DFT results

## Ca4CoNi3O4 (space group No. 69)
HSE06 results
net moment: 0.08 μB per atom

## CoPd, (0001)-oriented film, about 8 Å thick ({111} on the underlying cubic axes), with Pt for the outermost Pd
rMS-RPBEl results
net moment: 1.11 μB per atom

## BaMo2O6 (space group P-31m)
vdW-DF-C09 results
net moment: 0.19 μB per atom

## Rb3CrH6 (space group Fm-3m), (110) surface, 12.3 Å film
PBEsol results
net moment: 0.30 μB per atom

## BaWFeP2 (space group I-4m2)
PBEsol results
net moment: 0.43 μB per atom

## PdPt3Ni6 (space group Pm)
HSE06 results
net moment: 0.78 μB per atom

## MgMnBi2S4Br2 (space group No. 12)
HISS results
remark: not the ground state
net moment: 0.50 μB per atom

## Fe3Al2 (space group Fdd2), (010) surface, 6.1 Å film
HISS results
remark: doubtful: the cells may differ in a second way, such as a distortion that only some of them made, so their differences needn't come from the stated change
net moment: 1.66 μB per atom